unsupported 6-cation-layer ZrO2 (001) slab cleaved from the monoclinic P21/c phase, dopants in the surface cation layer: 1 Hf for Zr in a bare 2×1 cell of 54 Å²
functional: r2SCAN+rVV10
remark: not checked against measurements
mean Hf ECoN: 5.0
mean hafnium bond length ⟨d⟩: 2.043 Å
average Bader effective charge of Hf: 2.57 e
mean bond-vector change far from the dopant atoms: 0.00 Å